| crystal | functional | remark | activation energy from the adsorbed reactant [eV] | transition-state energy relative to the gas-phase reactant [eV] |
|---|---|---|---|---|
| CH2NH* dissociation into CH2* and NH* on Ru(0001) | rev-vdW-DF2 | this method missed its lab check | 1.07 | -0.88 |